DFT results

rock salt GaN with Zn on 6.25% of the cation sites and compensating vacancies on 2.08% of the N sites, stress-free, one quasi-random Ga45Zn3N47 cell
functional: HSE06 on r2SCAN+rVV10 geometries
remark: the same calculation in r2SCAN+rVV10 missed its lab check
relative energy (wurtzite phase = 0): 864.0 meV per formula unit

gaseous MoO(NH2)⁺, triplet, cation of: amidooxomolybdenum
functional: r2SCAN-D4//ωB97X-D3(BJ)
remark: the singlet is spin-contaminated, so the true gap is probably about twice this
ΔE_elec(singlet − triplet): 0.12 eV

Si(100)-(2×1), with one H on each dimer atom, reaction Si-H* + Ge2H6 → Si-GeH2(GeH3)* + H2, 1.18 nm² cell
functional: ωB97M-V//r2SCAN+rVV10 with a CCSD(T) cluster correction
remark: r2SCAN+rVV10 missed its lab check on barriers
ΔETS (vs. separated reactants): 2.37 eV

a-InGaZnO (In:Ga:Zn = 1:3:2), Ga atom (bonded to 4 O; 3.33 Å from the defect) at interstitial H (charge +1; as a hydroxyl; nearest metals Ga at 2.3 Å, Zn at 2.4 Å, Zn at 2.7 Å, Zn at 2.7 Å and Ga at 3.2 Å)
functional: LAK on r2SCAN geometries
remark: such values missed their lab check; a learned potential made the glass; the sign means little, as η is near 1
C_Q (e²qQ/h) of ⁷¹Ga: -16.5 MHz

amorphous indium zinc oxide with an atomic In:Zn ratio of 2:1, O atom (bonded to 4 In; 2.47 Å from the defect) at interstitial H (charge +1; as a hydroxyl; nearest metals In at 2.4 Å, In at 2.7 Å, In at 2.8 Å, In at 2.9 Å and In at 3.3 Å)
functional: r2SCAN
remark: not checked against measurements; a learned potential made the glass; without the cell's charged background, about 0.2 eV higher per unit of positive charge; with the core hole its sign may differ
initial-state O 1s core-level shift (CLS) from the mean O binding energy in the defect-free film: -0.06 eV
O 1s binding energy shift without final-state effects, relative to the same atom in the absence of the defect: -0.06 eV

aqueous conversion of [Zn(C5H7O2)(OH)(H2O)3] (octahedral, singlet, ligand bound by 2 carbonyl O) to [Zn(C5H7O2)(OH)(H2O)2] (trigonal bipyramidal, singlet, ligand bound by 2 carbonyl O), balanced by liquid water; ligand, in any protonation state: acetylacetonate
functional: r2SCAN-D4/SMD//B3LYP-D4 with no outer waters
remark: not checked against measurements
Gibbs energy change under standard-state conditions at 25 °C: -2.2 kJ mol⁻¹

Al(CH3)2* + TiI4* → Al(CH3)2I* + TiI3* step on the (110) surface of Al3Ti with Al termination
functional: harmonic transition-state theory on rev-vdW-DF2
remark: this method missed its lab check on barriers; the saddle is only one stage's, and another may be higher; DFT didn't follow the whole path; further bonds break past the saddle
log₁₀(k1/s⁻¹), forward step, per site with θ = 1 for each adsorbed reactant, T = 200 °C: 9.7
log₁₀(k1/s⁻¹), forward step, per site with θ = 1 for each adsorbed reactant, T = 300 °C: 10.1
log₁₀(k1/s⁻¹), forward step, per site with θ = 1 for each adsorbed reactant, T = 400 °C: 10.3

O at the asymmetric 31° grain boundary (-5 -3 4)/(-3 2 1) in θ-CuAl2, minimum-energy arrangement found, solute density 5.44 atoms nm⁻²
functional: PBEsol + Landauer transport
remark: the same calculation in r2SCAN missed its lab check on pure metals' clean boundaries; the solute changed the boundary's structure
additional specific resistance due to the solute: 0.434 fΩ m²
specific resistance (resistance × area): 1.37 fΩ m²
mean probability of electron backscattering into the (-5 -3 4) grain for incidence from that grain: 57.9 %
mean probability of electron backscattering into the (-3 2 1) grain for incidence from that grain: 56.5 %
area-normalised Landauer conductance, G/A: 0.4189 ×10¹⁵ S/m²